First-principles data

Formula & Space group & Case & Functional & Remark & Result \\
\hline
B-Ta2O5 & C2/c & interstitial W & DD-RSH-CAM & a lower state may be missing; an unsure finite-size correction; this method missed its lab check on levels & spectral width of the emission at T = 300 K (h⁺ capture, initial q = +5) 0.78 eV \\
rutile SnO2 & P4_2/mnm & vanadium-on-tin substitution & DD-RSH-CAM & this method missed its lab check on levels & emission bandwidth at 300 K for electron capture by a center of charge +1 0.70 eV \\
wurtzite CdSe & - & ruthenium-on-cadmium substitution & DD-RSH-CAM & - & emission bandwidth at 300 K for electron capture by a center of charge +1 0.27 eV \\
wurtzite ZnO & - & carbon-on-oxygen substitution & DD-RSH-CAM & - & emission bandwidth at 300 K for electron capture by a center of charge +4 0.66 eV \\
Dy2O3 & Ia-3 & Zr on Dy's site, on the 8a site with 6 O neighbours at a mean 2.28 Å & DD-RSH-CAM & a lower state may be missing; this method missed its lab check on levels & spectral width of the emission at T = 300 K (h⁺ capture, initial q = 0) 0.70 eV \\
GaAl3P4 & P-43m & Mo on Al's site, an ordered alloy & DD-RSH-CAM & - & spectral width of the emission at T = 300 K (h⁺ capture, initial q = 0) 0.28 eV \\
4H-SiC & - & arsenic interstitial & DD-RSH-CAM & a lower state may be missing; the guest may have taken a host atom's site; this method missed its lab check on levels & emission bandwidth at 300 K for electron capture by a center of charge +2 0.50 eV \\
C & Fd-3m & ruthenium interstitial & HSE06 & a lower state may be missing; not converged with the cell's size; this method missed its lab check on levels & emission bandwidth at 300 K for electron capture by a center of charge +1 0.27 eV \\